YNi4In [F-43m], neutral Y vacancy, 24-atom cell, from the pure elements; r2SCAN; E_form: 2.9 eV